Calculated properties

Compound  Space group  Theory  Energy difference ΔE vs. the rutile-type polymorph [meV per atom]
trigonal HfO2  P3121  DFT-PBEsol  347.7